formula & case & functional & result \\
\hline
zinc blende AlN doped with Ge on 18.8% of cation sites, charge-compensated by cation vacancies on 6.25% of cation sites & unstressed, disorder represented by a single Al$_{36}$Ge$_9$N$_{48}$ quasirandom cell & r2SCAN+rVV10 & volume per cation 21.01 Å3 \\
ZnO in the flat-layer P6_3/mmc-type hexagonal structure (planarity imposed), 66.7% of cation sites occupied by Mg & lattice-matched in plane to wurtzite (0001), biaxially strained by -1%, one SQS supercell (Mg$_{32}$Zn$_{16}$O$_{48}$) & r2SCAN+rVV10 & volume per cation 20.44 Å3; axial ratio c/a 1.408; σ$_∥$ (mean in-plane stress, tensile positive) -28.6 GPa \\
Ca-doped polar orthorhombic Hf$_{0.5}$Zr$_{0.5}$O$_2$ (Pca2₁) with Ca on 3.12% of cation sites and charge-compensating vacancies on 1.56% of O sites & (001) film, 0% biaxial strain, Zr$_{16}$Hf$_{15}$CaO$_{63}$ SQS cell, homogeneous polarization switching via the tetragonal phase & r2SCAN+rVV10 & volume per cation at the transition state 33.70 Å3; theoretical band gap (at the transition state) 4.40 eV \\
Ca-doped polar orthorhombic HfO$_2$ (Pca2₁) with Ca on 3.12% of cation sites and charge-compensating vacancies on 1.56% of O sites & (111) film, -1% biaxial strain, Hf$_{31}$CaO$_{63}$ SQS cell, homogeneous polarization switching via the tetragonal phase & r2SCAN+rVV10 & volume per cation at the transition state 33.04 Å3; theoretical band gap (at the transition state) 4.43 eV \\